* CdSn$_{2}$As$_{2}$(11-20) (R-3m), film 6.1 angstroms in thickness: DFT (r2SCAN) nearest-neighbor distance averaged over all atoms 2.688 angstrom, vertical distance between the film's topmost and bottommost nuclei 3.934 angstrom, shortest interatomic contact 2.665 angstrom